Computed values

1. HfGeTi₂O₈ in P3: GGA-PBEsol maximum zone-centre vibrational frequency of the computational cell 1013 1/cm, energy relative to the composition-weighted average of GeTiO₄ and HfTiO₄ in their P321 forms -22.15 meV atom⁻¹